CdSm2Ge2 [P4/mbm] / r2SCAN / density of states at the Fermi level: 0.32 per eV per atom